{"compound": "Ge(111), with one H on each top Ge atom", "system": "reaction Ge-H* + HfCl4 → Ge-HfCl3* + HCl (ligand exchange on a hydrogen-ended surface), 1.25 nm² surface cell", "method": "HSE06-D3(BJ)//r2SCAN+rVV10", "remark": "not checked against measurements", "E_a (relative to the adsorbed state) [eV]": 1.74, "ΔE_TS with reactants at infinite separation as reference [eV]": 1.08, "activation energy of the reverse reaction starting from the adsorbed products [eV]": 0.39, "overall kinetic barrier for reaction and desorption (largest cumulative climb between any state and a later one) [eV]": 1.74}
{"compound": "ferroelectric orthorhombic HfO2", "system": "pair made of substitutional aluminum on the hafnium site and substitutional silicon on the hafnium site (Al_Hf–Si_Hf), charge -3, C1 symmetry, local vibrational mode: the 2nd highest of 2", "method": "DFT-r2SCAN", "remark": "its lab check passed, but had no case like this; may lie within the host's longitudinal optical band", "harmonic vibrational frequency shift on substituting ³⁰Si for the defect's ²⁸Si [cm-1]": -3.8}